Simulation summary

SnAu<sub>2</sub>Sc<sub>2</sub>Ge (space group P-4m2, #115)
functional: AM05
remark: doubtful: it includes the strain energy of another functional's geometry
mixing enthalpy with respect to F-43m ScAuSn and F-43m ScAuGe: 13.35 meV atom⁻¹

Sn<sub>3</sub>Au<sub>4</sub>Sc<sub>4</sub>Ge (space group P-43m, #215)
functional: AM05
remark: doubtful: it includes the strain energy of another functional's geometry
mixing enthalpy with respect to F-43m ScAuSn and F-43m ScAuGe: 9.347 meV atom⁻¹